Calculated properties

[PBE] CsCl-type RbI, Se_I, sublattice concentration 1/16: lattice constant a = 4.470 Å, mean distance from the doped site to its 8 nearest neighbours = 3.805 Å, change in volume per atom = -1.010 %
[PET-OMat-S (machine-learned potential)] Pb3BiK2 [R-3m]: volume = 36.9 Å³ per atom